Calculations on the (100) face of Mo2(PO4)(P2O7) (space group C2) with r2SCAN+U yield a specific surface energy of 0.38 J m⁻².
Calculations on hexagonal C40 TiSi2(21-31) with DFT-r2SCAN yield a specific surface energy of 1.86 J m⁻².
With r2SCAN+rVV10, we obtain for CdZr(AsO4)2 (space group C2/m) a total magnetic moment per atom of 0.00 Bohr magnetons per atom.
With DFT-PBEsol, we obtain for Hf2Zr2N3 (space group C2/m) a mean atomic volume of 13.3 A^3/atom.
With r2SCAN+rVV10, we obtain for Ba5In4Bi5 (space group P4nc) a mean atomic volume of 36.4 A^3/atom.
With DFT-r2SCAN, we obtain for Sr2V5O9 (space group P4/mmm) a density ρ of 5.50 g cm⁻³, an E_hull (compound itself excluded from the hull) of 2 meV atom⁻¹, a cohesion energy of 6.04 eV atom⁻¹ and a N(E_F) of 0.32 per eV per atom.
With r2SCAN+rVV10, we obtain for Ag2CdSiTe4(102) (space group I-4) a specific surface energy of 0.44 J m⁻².
With DFT-r2SCAN, we obtain for the (111) surface of Sc2Ir2O7 (space group Fd-3m) a specific surface energy of 1.40 J m⁻².
Calculations on Hf3Si2(310) (space group P4/mbm) with DFT-PBEsol yield a specific surface energy of 2.38 J m⁻².
With DFT-r2SCAN, we obtain for Hf2TaC2 (space group C2/c) a total magnetic moment per atom of 0.00 Bohr magnetons per atom.
Calculations on MgC2S2O6F6 (space group R-3) with G₀W₀@r2SCAN yield a calculated fundamental band gap from G₀W₀ of 11.28 eV.
With DFT-r2SCAN, we obtain for NdNiAl (space group P-62m) a bulk modulus K of 88 GPa.
With r2SCAN+rVV10, we obtain for CoScTe (space group F-43m) a mean atomic volume of 18.0 A^3/atom.
With DFT-r2SCAN, we obtain for HfZr4N4(31-2) (space group C2/m) (slab: large) a r²SCAN adsorption energy of H of -0.77 eV.
With DFT-r2SCAN, we obtain for YTaN2 (space group Pnma) a shear modulus of elasticity of 154 GPa and an elastic modulus of 378 GPa.
With r2SCAN+D4, we obtain for Zr2PTe2 (space group R-3m) a bulk modulus K of 40 GPa.